Compound; Space group; System; Method; Result
Ga₃Co₂Mn; P4/mmm; at 4 GPa; GGA-PBEsol; net magnetic moment 0.38 μB per atom
barium dititanate (BaTi₂O₅); C2/m; at 4 GPa; r²SCAN; hole mass (harmonic mean over directions) 2.878 m_e
AgYBaTe₃; Cmcm; -; PET-OMAD-S (machine-learned potential); bulk modulus 36 GPa
Zn₆SSe₂Te₃; Pm; +1.5% biaxial strain in the (001) plane; Stillinger-Weber (force field); volume 25.6 Å³ per atom
CoFeTi₂Sb₂; R3m; -; SevenNet-0 (machine-learned potential); volume 17.1 Å³ per atom
Na4CdAs2; R-3m; +2.4% biaxial strain in the (0001) plane, other dimensions held; HSE; "theoretical smallest direct gap 1.153 eV; hole mass (harmonic mean over directions) 0.639 m_e; energy relative to the unstrained cell 5.519 meV/atom; mean in-plane stress, positive in tension 1.183 GPa"
VNaCs₂ClF₅; I4mm; -; PET-OMat-S+D3(BJ) (machine-learned potential); "elastic constant C11 64.15 GPa; elastic constant C12 4.44 GPa; elastic constant C13 17.11 GPa; elastic constant C33 71.15 GPa; elastic constant C44 5.87 GPa"
AgCo₄Nb₃; P3m1; -; GGA-PBEsol; "density of states within about 0.2 eV of the Fermi level 1.150 states/eV per atom; spin polarisation near the Fermi level -42.05 %; largest spin moment on one atom 1.727 μB"
ordered Mg₀.₂₅Hg₀.₇₅Te; P4̄m2; -; HSE; "theoretical smallest direct gap 0.649 eV; hole mass (harmonic mean over directions) 0.133 m_e"
AlHf₇N₂; Fm3̄m; -; PET-MAD-S 1.6 (machine-learned potential); formation energy -0.88 eV per atom
ZnCu₂Ag₆; Fmmm; -; HSE12s; theoretical band gap 0.00 eV
ordered Cs₂CaCl₂I₀.₅Br₁.₅; Amm2; -1% uniaxial strain along [010]; GGA-PBEsol; theoretical band gap 4.43 eV